Calculated properties

We ran HSE on Pd₅Au₂Sb (C2/m) and found that its density of states within about 0.4 eV of the Fermi level is 0.314 states/eV per atom.
When a neutral As vacancy (site 3 of 3) in Ca2Pd3AuAs4 (P-4m2) (40-atom cell) is calculated with GGA-PBEsol (remark: doubtful: it relaxed to a cell whose proportions differ from the given one's by over 8%), the density of states within about 0.4 eV of the Fermi level is 0.431 states/eV per atom.
When Ag₃BrI₂(010) surface (Imm2) (13.5 Å thick film) is calculated with GGA-PBEsol, the electron affinity is 4.21 eV.
We ran EAM (force field) on Fe₃Co₆Ni₂Pd₄ (Cm) (remark: doubtful) and found that its energy of mixing from FeCo2Ni2 and FeCo2Pd2 in the R3m structure is 10.57 meV/atom.
We ran HSE12 on Y₂Au₂Bi(100) surface (P4/mbm) (11.8 Å thick film) and found that its calculated band gap is 0.00 eV.
When Ra2MgF6 (I4/mmm) is calculated with PET-MAD-S 1.6 (machine-learned potential), the lowest optical phonon at the zone centre (negative if imaginary) is 54.93 cm⁻¹.
We ran GGA-PBEsol on Lu₂S₂Te (Immm) (remark: doubtful: it relaxed to a cell whose proportions differ from the given one's by over 8%) and found that its volume is 27.2 Å³/atom.
We ran GGA-PBEsol on Ga2Sc3InN6 (P1) (remark: doubtful: it relaxed to a cell whose proportions differ from the given one's by over 8%) and found that its mean electron effective mass is 0.35 m_e.
When Ti₄CoZn₃(110) surface (P4/mmm) (8.5 Å thick film) is calculated with GGA-PBEsol, the mean distance to the nearest neighbour is 2.576 Å, the distance between the film's outermost nuclei is 6.545 Å and the shortest distance between two atoms is 2.345 Å.
We ran GGA-PBEsol on MgGa₅(110) surface (C2/m) (14.7 Å thick film) and found that its mean distance to the nearest neighbour is 2.716 Å, its distance between the film's outermost nuclei is 12.82 Å and its shortest distance between two atoms is 2.661 Å.
We ran MACE-MPA-0 (machine-learned potential) on Rb₈SiGeO₈ (P1) and found that its volume is 21.5 Å³/atom.
We ran SevenNet-l3i5 (machine-learned potential) on Ca₃Zn₅Ru₂O₁₂ (R32) and found that its formation energy is -1.54 eV/atom.
When CsCl-type GdCu(110) surface (12.2 Å thick film) is calculated with HSE (remark: doubtful), the net magnetic moment is 3.81 μB/atom.
We ran HSE12s on the (100) surface of BaFeCoP2 (I-4m2) (3.7 Å film) and found that its density of states within about 0.2 eV of the Fermi level is 0.116 states/eV per atom, its spin polarisation near the Fermi level is 99.89 % and its largest spin moment on one atom is 3.130 μB.
When P replacing Se in WSeTe (Pmmn) (on 1 of 8 sublattice sites) is calculated with r²SCAN+rVV10, the substitution energy is 1.16 eV.
When a neutral H-site vacancy (6-fold site) in Cs₃CdH₅ (I4/mcm) (36-site supercell) is calculated with r²SCAN, the net spin moment of the cell is 1 μB and the largest spin moment on one atom is 0.027 μB.